Calculated properties

[optB88-vdW//rev-vdW-DF2] reaction Sc(CH3NC(CH3)NCH2)Cp2* → ScCp2* + CH3NC(CH3)NCH2* on Al/Sc-terminated Al3Sc(111) (remark: the same calculation in rev-vdW-DF2 missed its lab check; the barrier may be far too high, as the path may not begin at the reactant's lowest pose): activation barrier relative to the adsorbed reactant = 0.50 eV
[r²SCAN+rVV10] AlCl3 adsorption complex on clean Nb(110), undissociated, 0.81 molecules/nm² (remark: at best metastable, as a reacted form is lower in r2SCAN+rVV10): net Bader charge of the adsorbate = -0.90 e, work function change upon adsorption = -0.13 eV
[r²SCAN+rVV10] Hf(NEtMe)4 adsorbed on bare Si(100), with buckled dimers (p(2×2)), undissociated, 0.42 molecules/nm²: E_def,surf = 0.95 eV, ΔE_def of the adsorbate = 2.93 eV, interaction energy of the strained adsorbate and surface in the distortion/interaction analysis = -8.02 eV, nonlocal vdW term of the adsorption energy = -0.97 eV
[r²SCAN+rVV10] bare Ru(0001), bis(cyclopentadienyl)ruthenium adsorbed on a full inhibitor layer of ethanol (bound by EtOH → C2H5O* + ½ H2; 5.7 per nm²), less one molecule per cell,, 1.57 nm² cell (remark: not checked against measurements): adsorption energy for molecular (undissociated) adsorption, negative if favorable = -0.66 eV
[DFT (PBEsol)] Ag at a Σ = 13 (431)[-111] symmetric tilt GB in face-centred cubic Cu, areal solute density 1/0.98 nm⁻² (remark: only its sign in r2SCAN was checked against measurements): effect of solute on work of separation, per solute atom, Rice-Wang (positive = cohesion-enhancing, negative = embrittling), ground-state solute site on either fracture surface = -0.17 eV
[HSE06 on r²SCAN geometries] amorphous oxide with a metal composition of In:Ga:Zn = 4:1:1, O atom (bonded to 3 In; 3.25 Å from the defect) at an O vacancy holding one H (charge -1; as H on metal; the missing O was bonded to 4 In; nearest metals Ga at 1.7 Å, In at 1.7 Å, In at 1.8 Å, In at 3.2 Å and Zn at 3.6 Å) (remark: such values missed their lab check; a learned potential made the glass; it may ionize in a larger cell; metals trap two of the electrons, and in HSE06 such forms are almost never as stable as charge +1): ¹⁷O quadrupole coupling constant (C_Q) = 5.35 MHz
[LC-ωPBE-D3(BJ)/SMD//B3LYP-D4] reaction of HF with Si(OH)3–OGe(OH)3 (model compound for oxidized SiGe) that cleaves the Si–O linkage in aqueous solution, extra explicit waters: 3, etchant: 1 M, mechanism: associative (remark: this method missed its lab check): ΔG‡(25 °C, largest rise from reactants or any earlier minimum) = 51.2 kJ mol⁻¹, log10 of the per-bond transition state theory rate in s⁻¹ at 25 °C in 1 M etchant = 3.8
[rev-vdW-DF2//r²SCAN+rVV10] non-crystalline SiO2 with 4.1 surface OH groups per square nanometer, reaction C6H15OSi* + H* → C6H16OSi at a full inhibitor layer of (tert-butyl)(dimethylamino)dimethylsilane (bound by SiMe2(tBu)(NMe2) + H* → SiC6H15* + C2H7N; 2.1 per nm²), surface cell area 1.45 nm² (remark: r2SCAN+rVV10 missed its lab check on layers' densities and losses; one patch of a glass that a learned potential made; the slab has a lower form): E_rxn, separated final state = 2.22 eV
[r²SCAN-D4/SMD//B3LYP-D4] HF-induced splitting of Si(OH)3-OSi(OH)F2 (SiO2 model cluster) at its Si–O bond under aqueous conditions, extra explicit waters: 3, etchant: 1 M, mechanism: associative (remark: this method missed its lab check): ΔG‡(25 °C, largest rise from reactants or any earlier minimum) = 29.4 kJ mol⁻¹, log10 of the per-bond transition state theory rate in s⁻¹ at 25 °C in 1 M etchant = 7.6
[LAK on r²SCAN geometries] a-InGaZnO4, Ga atom (bonded to 5 O; 3.88 Å from the defect) at an O vacancy (charge 0; the missing O was bonded to 3 In and 1 Zn; nearest metals In at 1.3 Å, In at 2.1 Å, Zn at 2.2 Å, In at 2.9 Å and Ga at 3.0 Å) (remark: such values missed their lab check; a learned potential made the glass): nuclear quadrupole coupling constant C_Q of ⁷¹Ga = -23.1 MHz
[harmonic transition-state theory on r²SCAN+rVV10//rev-vdW-DF2] the reaction Ir(CH3C(O)CHC(CH2)O)* → Ir* + CH3C(O)CHC(CH2)O* on Si-terminated IrSi(011) (axes b < a < c) (remark: the same calculation in rev-vdW-DF2 missed its lab check on barriers; the surface itself rearranges; the barrier may be too low, as DFT didn't follow the whole path; DFT didn't follow the whole path): 200 °C forward rate constant, log10(k/s⁻¹) = -1.4, 300 °C forward rate constant, log10(k/s⁻¹) = 1.1, 400 °C forward rate constant, log10(k/s⁻¹) = 2.9, log10 of the reverse rate constant in s⁻¹ at 300 °C, per site at unit coverages = 0.4
[ωB97M-V//ωB97X-D3(BJ)] dissociative electron capture by gaseous HOBr to give OH⁻ and atomic bromine (remark: not checked against measurements): 0 K thermochemical threshold energy = 0.32 eV
[DFT (r2SCAN)] anatase titanium dioxide (I41/amd), scandium-for-titanium substitution (ScTi), net charge -1 e (remark: such values missed their lab check, which had only other elements): initial-state Ti 2p core-level shift (CLS) in binding energy vs. pristine bulk, mean over 4 atoms 3.1 Å from the defect centre = -0.18 eV, initial-state Ti 2p core-level shift (CLS) in binding energy vs. pristine bulk, mean over 4 atoms 3.8 Å from the defect centre = -0.16 eV
[PBEsol + Boltzmann transport with a constant mean free path] GaLa3 (Pm-3m), r2SCAN-relaxed structure (remark: the same calculation in r2SCAN missed its lab check; the lattice has imaginary phonons at 295 K in one or more functionals): Hall carrier density at 295 K from the absolute value of the average Hall coefficient = 5.33 ×10²² cm⁻³, μ_Hall/ℓ (T = 295 K, MFP ℓ in nm) = 1.05 cm² V⁻¹ s⁻¹
[CCSD(T)//PBE0-D3(BJ)] gas-phase reaction SiH3(NsBu2) → SiH2 + HNsBu2 (remark: not checked against measurements): reaction enthalpy at 298 K = 263.1 kJ mol⁻¹
[DFT (PBEsol)] wz-GaN:Mg,Sn with 25% Mg and 25% Sn as percentages of all cation sites, 0 GPa, Ga24Mg12Sn12N48 quasirandom supercell, single configuration (remark: not checked against measurements; the gap is narrow, which makes responses unsure): v_L along c at constant D = 7.09 km/s